Simulation summary

ZnTe (zinc telluride) in F$\bar{4}$3m, Al$_\text{Zn}$-N$_\text{Te}$ associate, charge state 0, C_3v symmetry; HSE06 at r2SCAN's lattice (remark: further local modes may be missing); length of the Al–N bond at the defect center in a supercell of 64 lattice sites with single-k-point sampling: 1.866 Å
AlN(0001) slab with three F adatoms per four first-layer Al atoms, surface Al atom (bonded to 3 N; 2.0 Å below the adsorbate-free surface's top heavy atom) beside intact adsorbed HNMe2, adsorption density 1.00 nm⁻²; r2SCAN+rVV10 (remark: the slab has an unscreened polarization field; a bond of the surface opens); d(Al–N): 1.83 Å
clean Rh(111) surface, Al atom (bonded to 3 N, and to 3 Rh of the surface) of intact adsorbed Al(NMe2)3, adsorption density 1.01 nm⁻²; r2SCAN+rVV10; d(Al–N): 1.90 Å; adsorbate–surface Al–Rh bond length: 2.50 Å; perpendicular height above the outermost heavy atom of the adsorbate-free substrate: 2.1 Å